Q: What does r2SCAN+rVV10 give for C49-structured TiSi₂(010) with an Al(111) overlayer?
A: The work of separation is 2.66 J/m², the work of adhesion (at most twice the metal's surface energy) is 2.06 J/m², the contact angle is 0 degrees and the spacing is 1.91 Å.

Q: What does r2SCAN+rVV10 with HSE06 band edges give for the Ni₃B(011) [Pnma]/La₂Hf₂O₇(110) [Fd3̄m] interface (remark: this method failed a lab check: a barrier's change between two metals on one substrate)?
A: The electron barrier is 2.46 eV and the hole barrier is 3.45 eV.